DFT results

| crystal | space group | case | functional | remark | result |
|---|---|---|---|---|---|
| the gas-phase oxidative addition CoCl2 + SiH4 → CoH(SiH3)Cl2 | - | - | PBE0-D3(BJ)//ωB97X-D3(BJ) | the same calculation in ωB97M-V missed its lab check on transition metals' reaction enthalpies; a species has a lower, rearranged form; a species is a high-lying sextet, not what would really form | reaction enthalpy at 298 K 277.0 kJ/mol |
| amorphous oxide with a metal composition of In:Ga:Zn = 4:2:3 | - | O atom (bonded to 2 In and 1 Zn; 2.38 Å from the defect) at an O vacancy holding one H (charge -1; as H on metal; the missing O was bonded to 3 In and 1 Zn; nearest metals In at 1.9 Å, In at 2.2 Å, In at 2.2 Å, In at 2.4 Å and Zn at 2.9 Å) | LAK on r2SCAN geometries | such values missed their lab check; a learned potential made the glass; it may ionize in a larger cell; metals trap two of the electrons, and in HSE06 such forms are almost never as stable as charge +1 | quadrupole coupling C_Q of ¹⁷O 4.72 MHz |
| amorphous SiO2 film surface with an areal OH density of 4.1/nm² | - | benzoic acid adsorbed, lateral cell area: 1.45 nm² | ωB97M-V//r2SCAN+rVV10 | not checked against measurements; one patch of a glass that a learned potential made; the slab has a lower form | molecular adsorption energy (negative if bound) -1.42 eV |
| cubic AsB | F-43m, cubic | Sb_As, uncharged defects at 1E20/cm3, 300 K, relaxation-time approx. | HSE06 (partly with r2SCAN force constants) + T-matrix and Boltzmann transport | the same calculation in r2SCAN missed its lab check | phonon frequency (below which 50% of the heat is carried) 4.6 THz; phonon mean free path (below which 50% of the heat is carried) 220 nm |
| gaseous VO2 | - | name: vanadium dioxide | r2SCAN-D4//ωB97X-D3(BJ) | not checked against measurements; not a one-electron transition, so may not be a spectrum's first strong band | vertical electron affinity 1.90 eV; anion vertical detachment energy 2.04 eV |
| (111) surface of TiN with a full oxygen overlayer where the next nitrogen layer would lie and hydrogen on every third oxygen atom | - | C atom (in C7H18NSi, which has no bond to the surface; bonded to 3 H and Si; C-Si 1.85 Å; one of 2 alike) of reacted trimethyl(pyrrolidino)silane (turned into C7H18NSi (with H from the slab, with no bond to the surface)), 1.08 nm⁻² coverage | r2SCAN on r2SCAN+rVV10 geometries | an idealized termination; other products may be lower | Bader charge of C (ground state) -0.81 e |
| am-Ga2O3 | - | O atom (bonded to 3 Ga; 2.94 Å from the defect) at an O vacancy holding one H (charge +1; as H on metal; the missing O was bonded to 3 Ga; nearest metals Ga at 1.8 Å, Ga at 2.0 Å, Ga at 2.3 Å, Ga at 3.1 Å and Ga at 3.2 Å) | r²SCAN | not checked against measurements; a learned potential made the glass; without the cell's charged background, about 0.2 eV higher per unit of positive charge; with the core hole its sign may differ | initial-state O 1s binding-energy shift (relative to its element's mean in the defect-free film) 0.12 eV; initial-state O 1s binding-energy shift (relative to the same atom without the defect) -0.30 eV |
| CH3F/W(110) adsorption system | - | - | detailed balance with unit sticking on optB88-vdW//rev-vdW-DF2 | the same calculation in rev-vdW-DF2 missed its lab check on binding energies | log10 of the desorption rate constant in s⁻¹ (200 °C) 11.4; log10 of the desorption rate constant in s⁻¹ (300 °C) 11.9; log10 of the desorption rate constant in s⁻¹ (400 °C) 12.2 |